When NaCuIn2Te4 in I-42m (element: Cu) is calculated with r2SCAN+rVV10, harmonic, the RMS displacement of Cu along one axis at 298 K (r2SCAN+rVV10) is 0.165 Å.